Computed values

La2YP3 [I4/mmm, tetragonal] by r²SCAN+rVV10 => interband ε_2 at 0.5 eV 8.3, interband ε_2 at 0.75 eV 10, interband ε_2 at 1 eV 9.0, interband ε_2 at 1.25 eV 8.6, interband ε_2 at 1.5 eV 8.4, interband ε_2 at 2 eV 8.4
TaRhGa [P63/mmc] by r²SCAN => interband ε_2 at 0.5 eV 31, interband ε_2 at 0.75 eV 15, interband ε_2 at 1 eV 24, interband ε_2 at 1.25 eV 46, interband ε_2 at 1.5 eV 38, interband ε_2 at 2 eV 19
ZnInAl [Pm, monoclinic] by r²SCAN => interband ε_2 at 3 eV 12, interband ε_2 at 5 eV 2.0
CaIn4SnSe8 [R3m, rhombohedral] by r²SCAN+rVV10 => interband ε_2 at 3 eV 5.0, interband ε_2 at 5 eV 11